Computed values

We ran r2SCAN+rVV10 on Cs2K2TiO4 [I-42m] and found that its electron occupation of the 2p subshell per oxygen atom is 5.1 and its occupied O 2p band center relative to the valence band maximum is -0.85 eV.

When TiCrRhZn [F-43m, #216] is calculated with DFT-r2SCAN, the net magnetic moment μ is 0.75 μB/atom.

We ran DFT-r2SCAN on Ba7Ag2Au2 [Imm2, #44] and found that its calculated E_gap with SO coupling is 0.00 eV.

When Na3Cr2TiSe6 [C2/m, #12] is calculated with DFT-r2SCAN, the me* (DOS) is 1.8 m0, the effective conduction band density of states (300 K) is 6e+19 cm⁻³, the separation between the lowest conduction band and the next one of the same spin is 0.09 eV, the energy offset to the CBM of the other spin channel is 0.44 eV, the hole effective mass is 1.4 m0 and the mh* (DOS) is 1.1 m0.

We ran DFT-r2SCAN on RhCu4Zn [C2/m] and found that its ratio of absorption cross-section to particle volume for a small sphere suspended in water at wavelengths of 400 to 700 nm is 15 μm²/μm³ and its ratio of absorption cross-section to particle volume for a small sphere suspended in water at wavelengths of 700 to 1350 nm is 4.6 μm²/μm³.

When Ca6CuZn2 [Immm, #71] is calculated with DFT-r2SCAN, the net magnetic moment μ is 0.03 μB/atom.

When YHfGe4 [Amm2, #38] is calculated with DFT-r2SCAN, the ε′(633 nm) is -0.65 and the imaginary part of the relative permittivity at 633 nm is 20.

We ran DFT-HSE06 on Nb2Ni3S8 [Pbam, #55] and found that its calculated bandgap is 0.84 eV.